Computed values

[r2SCAN] Ba3Ag9Ga2 (Immm): N(EF) = 0.48 per eV per atom
[HSE06] Rb3CuF5 (P4/mbm): calculated bandgap = 5.23 eV
[r2SCAN] KH2PO4 (P-1): pressure derivative of the band gap = 157 meV/GPa, calculated dE_g/d ln V = -4.25 eV, calculated aV (lowest direct gap) = -4.29 eV, bulk modulus −V(∂P/∂V) = 27.1 GPa; vs observed: KH2PO4 (tetragonal, I-42d): bulk modulus 27 GPa (298 K, Reuss value from single-crystal elastic constants)
[r²SCAN+U] Sr3Co2TiO9 (C2): magnetic moment on the cobalt atom = 2.39 Bohr magnetons, magnetic moment on the titanium atom = 0.04 Bohr magnetons